Calculated properties

Q: What does transition-state theory on r2SCAN+rVV10 (no better than guessing on published processes) give for the initial uptake of tetrakis(tert-butoxo)hafnium with no inhibitor on bare copper(111) versus amorphous HfO2, OH coverage 6.7 nm⁻² (precursor gas at 10 Pa) (remark: this method missed its lab check on sticking probabilities; first steps on ideal surfaces, not a film's selectivity; one patch of a glass that a learned potential made; this approach missed its lab check on selectivity)?
A: The log10 of the uptake rate on Cu(111) over that on HfO2 (150 °C) is 0.0 and the log10 of the uptake rate on Cu(111) over that on HfO2 (250 °C) is -1.0.